Calculated properties

rhombohedral Ta2WB6 (R-3m) (-2% uniaxial deformation along [11-20]) was studied in PET-OMat-S (machine-learned potential), where its strain-induced change in total energy equals 5.074 meV per atom and its uniaxial stress σ (positive in tension) equals -8.629 GPa.